Calculated properties

Task: estimate the GGA-PBEsol result for Ge2W (I4/mmm).
Answer: formation energy from the elements -0.03 eV per atom

Task: estimate the DFT-LDA result for TaB3 (C2/m).
Answer: formation energy from the elements -0.45 eV per atom

Q: What does DFT-LDA give for ZrAgZnIn (P4mm)?
A: The formation energy from the elements is -0.24 eV per atom.

Task: estimate the r²SCAN result for BaAu2 (P6/mmm).
Answer: formation energy from the elements -0.82 eV per atom

Q: What does optB88-vdW give for Sc6Co3In2Ga (Cmmm) (remark: doubtful: it includes the strain energy of another functional's geometry)?
A: The formation energy from the elements is -0.47 eV per atom.

Task: estimate the HSE result for BaMgAg (I4/mmm) (remark: doubtful: it includes the strain energy of another functional's geometry).
Answer: formation energy from the elements -0.19 eV per atom

Q: What does mBEEF give for Zr4AsC2S (P-6m2) (remark: doubtful: it includes the strain energy of another functional's geometry)?
A: The formation energy from the elements is -1.29 eV per atom.

Task: estimate the r²SCAN result for Rb2NaTcO4 (I-4).
Answer: formation energy from the elements -1.70 eV per atom

Task: estimate the r2SCAN+rVV10 result for Ta2CrRh9 (P-3m1).
Answer: formation energy from the elements -0.46 eV per atom

Q: What does WC give for Rh2Cu3 (I4/mmm) (remark: doubtful: it includes the strain energy of another functional's geometry)?
A: The formation energy from the elements is 0.13 eV per atom.

Q: What does r2SCAN+SOC give for SrMgAg (P4/nmm)?
A: The formation energy from the elements is -0.22 eV per atom.

Q: What does SG4 give for NaLi2P (R3m)?
A: The formation energy from the elements is -0.47 eV per atom.

Task: estimate the r²SCAN result for Rb2MgCl2Br2 (I4/mmm).
Answer: formation energy from the elements -2.15 eV per atom

Q: What does OFR2 give for TiAl (P4/mmm)?
A: The formation energy from the elements is -0.11 eV per atom.
In the lab, TiAl (γ, P4/mmm) shows a formation enthalpy of -75.32 kJ/mol, or -0.3903 eV/atom (300 K).

Task: estimate the r2SCAN+SOC result for Mo6AlGe (Pm-3).
Answer: formation energy from the elements -0.22 eV per atom

Task: estimate the GGA-PBEsol result for ordered Ti0.25Hf0.75 (P4/mmm).
Answer: formation energy from the elements 0.14 eV per atom